{"compound": "Sc6PtSe2", "space_group": "P-62m", "method": "r²SCAN+SOC", "density of states N(E) averaged over approximately EF ± 0.2 eV [states/eV per atom]": 1.029}